Computed values

DFT-r2SCAN predicts that an O atom (bonded to 1 Ga and 2 Zn; 2.13 Å from the defect) at an O vacancy holding two H (charge +2; as one H on metal and a hydroxyl; the missing O was bonded to 2 Ga and 1 Zn; nearest metals Ga at 1.5 Å, Zn at 2.4 Å, Ga at 2.5 Å, Zn at 3.1 Å and Zn at 3.3 Å) in non-crystalline Ga-Zn oxide of metal composition Ga:Zn = 1:1 (remark: such values missed their lab check; a learned potential made the glass) has a ¹⁷O quadrupole coupling constant (C_Q) of 4.12 MHz and an electric field gradient asymmetry parameter of 0.32.
DFT-r2SCAN gives an O atom (bonded to 3 In and 1 Ga at 2.11 to 2.32 Å) in amorphous In-Ga oxide (In:Ga = 2:1) (defect-free, quenched sample 7) (remark: such values missed their lab check; a learned potential made the glass) a ¹⁷O quadrupole coupling constant (C_Q) of -2.52 MHz and an electric field gradient asymmetry parameter of 0.67.
LAK on r²SCAN geometries gives an O atom (bonded to 1 In and 2 Ga; 2.98 Å from the defect) at an O vacancy (charge 0; the missing O was bonded to 2 In and 1 Ga; nearest metals Ga at 1.6 Å, In at 2.0 Å, In at 2.3 Å, In at 3.6 Å and In at 3.7 Å) in non-crystalline In-Ga oxide of metal composition In:Ga = 1:1 (remark: such values missed their lab check; a learned potential made the glass) a ¹⁷O quadrupole coupling constant (C_Q) of 5.80 MHz.
HSE06 on r²SCAN geometries gives an O atom (bonded to 3 In; 3.95 Å from the defect) at interstitial H (charge -1; as H on metal; nearest metals Zn at 1.7 Å, In at 1.8 Å, Ga at 2.8 Å, In at 3.3 Å and In at 3.4 Å) in a-InGaZnO (In:Ga:Zn = 4:1:1) (remark: such values missed their lab check; a learned potential made the glass; usually not the lowest form at this charge) a ¹⁷O quadrupole coupling constant (C_Q) of 6.22 MHz.
DFT-r2SCAN gives an O atom (bonded to 3 Ga; 2.89 Å from the defect) at an O vacancy holding two H (charge +2; as one H on metal and a hydroxyl; the missing O was bonded to 2 Ga and 1 Zn; nearest metals Ga at 1.8 Å, Ga at 1.9 Å, Zn at 2.6 Å, Ga at 2.9 Å and Ga at 3.7 Å) in amorphous In-Ga-Zn oxide (In:Ga:Zn = 1:4:1) (remark: such values missed their lab check; a learned potential made the glass) a ¹⁷O quadrupole coupling constant (C_Q) of 6.26 MHz and an electric field gradient asymmetry parameter of 0.03.
DFT-r2SCAN gives an O atom (bonded to 1 In, 1 Ga and 1 Zn; to 1 In, 1 Ga and 2 Zn without the defect; 2.44 Å from the defect) at an O vacancy holding one H (charge +1; as H on metal; the missing O was bonded to 1 In and 2 Zn; nearest metals Zn at 1.9 Å, Zn at 1.9 Å, In at 2.8 Å, Ga at 3.2 Å and Ga at 3.4 Å) in a-InGaZnO (In:Ga:Zn = 1:1:2) (remark: such values missed their lab check; a learned potential made the glass) a ¹⁷O quadrupole coupling constant (C_Q) of 4.67 MHz and an electric field gradient asymmetry parameter of 0.74.
DFT-r2SCAN gives an O atom (bonded to 2 Ga and 1 Zn; 3.11 Å from the defect) at interstitial H (charge +1; as a hydroxyl; nearest metals Ga at 2.3 Å, Zn at 2.5 Å, In at 2.6 Å, Ga at 3.0 Å and In at 3.2 Å) in a-InGaZnO (In:Ga:Zn = 2:3:1) (remark: such values missed their lab check; a learned potential made the glass) a ¹⁷O quadrupole coupling constant (C_Q) of 4.67 MHz and an electric field gradient asymmetry parameter of 0.42.
LAK on r²SCAN geometries predicts that an O atom (bonded to 2 Ga and 1 Zn; 3.46 Å from the defect) at an O vacancy with one H 2.8 Å away (charge -1; as H on metal; the missing O was bonded to 2 Ga and 1 Zn; the metals nearest to the vacant site are Ga at 1.5 Å, Ga at 1.5 Å, Zn at 2.6 Å, Ga at 3.5 Å and Zn at 3.5 Å) in non-crystalline Ga-Zn oxide of metal composition Ga:Zn = 2:1 (remark: such values missed their lab check; a learned potential made the glass; metals trap two of the electrons) has a ¹⁷O quadrupole coupling constant (C_Q) of 4.88 MHz.
LAK on r²SCAN geometries predicts that an O atom (bonded to 3 In and 1 Ga; 3.10 Å from the defect) at interstitial H (charge +1; as a hydroxyl; nearest metals Ga at 2.3 Å, In at 2.4 Å, Ga at 2.5 Å, In at 2.7 Å and Ga at 2.8 Å) in non-crystalline In-Ga oxide of metal composition In:Ga = 1:5 (remark: such values missed their lab check; a learned potential made the glass) has a ¹⁷O quadrupole coupling constant (C_Q) of -2.15 MHz.
DFT-r2SCAN gives an O atom (bonded to 1 Ga and 3 Zn; 3.32 Å from the defect) at interstitial H (charge -1; as a hydroxyl; nearest metals Zn at 2.5 Å, Ga at 2.5 Å, Zn at 2.6 Å, Zn at 2.7 Å and Zn at 3.0 Å) in amorphous Ga-Zn oxide (Ga:Zn = 1:2) (remark: such values missed their lab check; a learned potential made the glass; metals trap two of the electrons, and in HSE06 such forms are almost never as stable as charge +1; includes a lasting rearrangement of the glass) a ¹⁷O quadrupole coupling constant (C_Q) of -2.95 MHz and an electric field gradient asymmetry parameter of 0.74.
DFT-r2SCAN gives an O atom (bonded to 3 Ga; 3.37 Å from the defect) at an O vacancy (charge +2; the missing O was bonded to 2 Ga and 1 Zn; nearest metals Ga at 2.0 Å, Ga at 2.1 Å, Zn at 2.5 Å, Ga at 3.6 Å and Zn at 3.7 Å) in non-crystalline Ga-Zn oxide of metal composition Ga:Zn = 5:1 (remark: such values missed their lab check; a learned potential made the glass) a ¹⁷O quadrupole coupling constant (C_Q) of 5.36 MHz and an electric field gradient asymmetry parameter of 0.20.
HSE06 on r²SCAN geometries predicts that an O atom (bonded to 1 In, 2 Ga and 1 Zn; 3.83 Å from the defect) at an O vacancy with one H 3.9 Å away (charge -1; as H on metal; the missing O was bonded to 1 Ga and 3 Zn; the metals nearest to the vacant site are Ga at 1.6 Å, Zn at 1.6 Å, Ga at 2.0 Å, Ga at 3.2 Å and Ga at 3.3 Å) in a-InGaZnO (In:Ga:Zn = 1:3:2) (remark: such values missed their lab check; a learned potential made the glass; it may ionize in a larger cell; metals trap two of the electrons, and in HSE06 such forms are almost never as stable as charge +1) has a ¹⁷O quadrupole coupling constant (C_Q) of 3.77 MHz.
HSE06 on r²SCAN geometries gives an O atom (bonded to 4 In at 2.10 to 2.33 Å) (the lower in coupling of 2 such) in glassy In2O3 (defect-free, quenched sample 5) (remark: such values missed their lab check; a learned potential made the glass) a ¹⁷O quadrupole coupling constant (C_Q) of -3.54 MHz.
HSE06 on r²SCAN geometries predicts that an O atom (bonded to 4 In; 2.89 Å from the defect) at an O vacancy (charge +2; the missing O was bonded to 3 In; nearest metals In at 2.2 Å, In at 2.4 Å, In at 2.7 Å, Zn at 2.9 Å and In at 3.4 Å) in non-crystalline In-Zn oxide of metal composition In:Zn = 5:1 (remark: such values missed their lab check; a learned potential made the glass) has a ¹⁷O quadrupole coupling constant (C_Q) of 3.07 MHz.
DFT-r2SCAN gives an O atom (bonded to 1 Ga and 3 Zn; 3.26 Å from the defect) at an O vacancy holding two H (charge 0; as two H on metals; the missing O was bonded to 2 In, 1 Ga and 1 Zn; nearest metals In at 2.0 Å, In at 2.2 Å, Ga at 2.3 Å, Zn at 2.8 Å and Ga at 3.3 Å) in amorphous In-Ga-Zn oxide (In:Ga:Zn = 3:1:2) (remark: such values missed their lab check; a learned potential made the glass; includes a lasting rearrangement of the glass) a ¹⁷O quadrupole coupling constant (C_Q) of 1.54 MHz and an electric field gradient asymmetry parameter of 0.62.
DFT-r2SCAN gives an O atom (bonded to 2 In and 2 Zn; 3.68 Å from the defect) at interstitial H (charge +1; as a hydroxyl; nearest metals Zn at 2.4 Å, Zn at 2.6 Å, In at 2.7 Å, In at 2.9 Å and In at 2.9 Å) in non-crystalline In-Zn oxide of metal composition In:Zn = 2:1 (remark: such values missed their lab check; a learned potential made the glass) a ¹⁷O quadrupole coupling constant (C_Q) of 5.43 MHz and an electric field gradient asymmetry parameter of 0.71.